Computed values

compound	space group	case	theory	remark	binding energy of an extra boron atom to the host lattice [eV]	relaxation volume of one B interstitial [Å³]	change in total magnetization of the cell upon insertion of one B atom [Bohr magnetons]
Fe$_5$Ge	P$\bar{3}$m1	boron at an interstitial site (B$_\text{i}$)	DFT (r2SCAN)	-	-1.19	7.3	-1.5
diplatinum silicide (Pt$_2$Si)	I4/mmm	boron at an interstitial site (B$_\text{i}$)	DFT (r2SCAN)	-	-2.75	17.5	0.00
Pt$_3$Ge$_2$	Pnma	boron at an interstitial site (B$_\text{i}$)	DFT (r2SCAN)	-	-1.38	9.3	0.00
CoFe$_6$Mn	R$\bar{3}$m	boron at an interstitial site (B$_\text{i}$)	DFT (r2SCAN)	-	-0.80	6.2	-1.2
Zr$_2$Hf$_5$N$_2$	C2/m	boron at an interstitial site (B$_\text{i}$)	DFT (r2SCAN)	-	1.43	6.0	0.00
zeta-Ti$_4$N$_3$	-	boron at an interstitial site (B$_\text{i}$)	DFT (r2SCAN)	-	0.52	5.5	0.00
Al$_4$Ta$_2$C$_5$	R$\bar{3}$m	boron at an interstitial site (B$_\text{i}$)	DFT (r2SCAN)	-	-0.44	3.0	0.00
SmPt4Al6	P-6m2	interstitial B	DFT (r2SCAN)	4f moments left out	-1.64	9.9	0.00